[r2SCAN and r2SCAN+rVV10] GaAuTe [P2_1/c]: high-frequency dielectric constant = 19.4, ionic dielectric constant ε_ion = 5.47, refractive index n = 4.40, Δn = 1.788, reflectance in the transparent region below the gap = 0.396, electronic polarizability volume = 15.4 Å³ per formula unit
[HSE06] ZnCuP2O7 [C2]: high-frequency dielectric constant = 3.04, refractive index n = 1.74, Δn = 0.074, reflectance in the transparent region below the gap = 0.074, electronic polarizability volume = 11.5 Å³ per formula unit
[r2SCAN] MoSr3O6 [P2_1/c]: high-frequency dielectric constant = 4.20, ionic dielectric constant ε_ion = 19.9, refractive index n = 2.05, Δn = 0.033, reflectance in the transparent region below the gap = 0.119, electronic polarizability volume = 18.1 Å³ per formula unit
[r2SCAN] double perovskite TaNdSr2O6: high-frequency dielectric constant = 4.11, ionic dielectric constant ε_ion = 26.0, refractive index n = 2.03, Δn = 0.016, reflectance in the transparent region below the gap = 0.115, electronic polarizability volume = 18.0 Å³ per formula unit
[HSE06] BaMo2O16P4 [P2_1/c]: high-frequency dielectric constant = 2.99, refractive index n = 1.73, Δn = 0.059, reflectance in the transparent region below the gap = 0.072, electronic polarizability volume = 29.3 Å³ per formula unit
[HSE06] CaPo [Fm-3m]: high-frequency dielectric constant = 6.73, refractive index n = 2.59, Δn = 0.000, reflectance in the transparent region below the gap = 0.197, electronic polarizability volume = 10.8 Å³ per formula unit
[r2SCAN+U and HSE06] InV2O6 [C2] (remark: has imaginary modes): high-frequency dielectric constant = 5.97, refractive index n = 2.44, Δn = 0.477, reflectance in the transparent region below the gap = 0.176, electronic polarizability volume = 14.5 Å³ per formula unit, highest longitudinal-optic (LO) polar mode frequency = 835 cm-1
[r2SCAN and PBEsol+U] Fe2Zn2OTe3 [P-4m2]: high-frequency dielectric constant = 10.6, ionic dielectric constant ε_ion = 7.93, refractive index n = 3.25, Δn = 0.028, reflectance in the transparent region below the gap = 0.281, electronic polarizability volume = 33.3 Å³ per formula unit
[HSE06] Ag2BaO2 [I4_1/amd]: high-frequency dielectric constant = 4.88, refractive index n = 2.21, Δn = 0.003, reflectance in the transparent region below the gap = 0.142, electronic polarizability volume = 12.5 Å³ per formula unit
[r2SCAN] antifluorite lithium sulfide [Fm-3m]: high-frequency dielectric constant = 3.63, ionic dielectric constant ε_ion = 3.58, refractive index n = 1.91, Δn = 0.000, reflectance in the transparent region below the gap = 0.097, electronic polarizability volume = 5.14 Å³ per formula unit
[HSE06] RuBi2CaO6 [C2]: high-frequency dielectric constant = 5.78, refractive index n = 2.40, Δn = 0.141, reflectance in the transparent region below the gap = 0.170, electronic polarizability volume = 20.5 Å³ per formula unit
[r2SCAN] ZnCdMg2O4 [I-42m]: high-frequency dielectric constant = 3.69, ionic dielectric constant ε_ion = 3.69, refractive index n = 1.92, Δn = 0.026, reflectance in the transparent region below the gap = 0.099, electronic polarizability volume = 11.5 Å³ per formula unit
[r2SCAN] PtSe [P42/mmc]: high-frequency dielectric constant = 14.2, ionic dielectric constant ε_ion = 1.85, refractive index n = 3.77, Δn = 0.915, reflectance in the transparent region below the gap = 0.337, electronic polarizability volume = 8.43 Å³ per formula unit
[r2SCAN] calcium pyroniobate (Ca2Nb2O7) [C2/m]: high-frequency dielectric constant = 3.37, ionic dielectric constant ε_ion = 7.66, refractive index n = 1.84, Δn = 0.102, reflectance in the transparent region below the gap = 0.087, electronic polarizability volume = 18.5 Å³ per formula unit [experiment: Ca2Nb2O7 (phase not stated): refractive index 2.16 (single crystal, middle principal value)]
[r2SCAN and r2SCAN+rVV10] BiLaSe3 [P2_1/m]: high-frequency dielectric constant = 11.0, ionic dielectric constant ε_ion = 27.4, refractive index n = 3.32, Δn = 0.244, reflectance in the transparent region below the gap = 0.288, electronic polarizability volume = 26.9 Å³ per formula unit
[r2SCAN] sodalite-type Al6Sr4O12Se: high-frequency dielectric constant = 2.76, ionic dielectric constant ε_ion = 6.31, refractive index n = 1.66, Δn = 0.000, reflectance in the transparent region below the gap = 0.062, electronic polarizability volume = 35.7 Å³ per formula unit
[r2SCAN and HSE06] Fe2Sr2LiN3 [C2/c]: high-frequency dielectric constant = 6.71, ionic dielectric constant ε_ion = 7.44, refractive index n = 2.59, Δn = 0.464, reflectance in the transparent region below the gap = 0.196, electronic polarizability volume = 19.1 Å³ per formula unit
[HSE06] TiZr2NaF11 [C2/m]: high-frequency dielectric constant = 2.33, refractive index n = 1.53, Δn = 0.066, reflectance in the transparent region below the gap = 0.043, electronic polarizability volume = 16.2 Å³ per formula unit
[r2SCAN] HZO (HfZrO4) [I4_1/a]: high-frequency dielectric constant = 4.90, ionic dielectric constant ε_ion = 69.3, refractive index n = 2.21, Δn = 0.120, reflectance in the transparent region below the gap = 0.143, electronic polarizability volume = 9.06 Å³ per formula unit
[HSE06] K2B2S7 [C2/c]: high-frequency dielectric constant = 3.73, refractive index n = 1.93, Δn = 0.407, reflectance in the transparent region below the gap = 0.101, electronic polarizability volume = 28.8 Å³ per formula unit
[HSE06] CdSbS2Br [C2/m]: high-frequency dielectric constant = 6.88, refractive index n = 2.62, Δn = 0.538, reflectance in the transparent region below the gap = 0.201, electronic polarizability volume = 20.0 Å³ per formula unit
[HSE06] K2FeP2O7 [P-421m]: high-frequency dielectric constant = 2.36, refractive index n = 1.54, Δn = 0.050, reflectance in the transparent region below the gap = 0.045, electronic polarizability volume = 13.5 Å³ per formula unit
[HSE06] InMg2PN4 [Pmn2_1]: high-frequency dielectric constant = 4.51, refractive index n = 2.12, Δn = 0.160, reflectance in the transparent region below the gap = 0.129, electronic polarizability volume = 12.3 Å³ per formula unit
[r2SCAN+rVV10 and HSE06] Ni(N2H4)3(NO3)2 [P-3c1]: high-frequency dielectric constant = 2.66, ionic dielectric constant ε_ion = 2.64, refractive index n = 1.63, Δn = 0.104, reflectance in the transparent region below the gap = 0.058, electronic polarizability volume = 17.6 Å³ per formula unit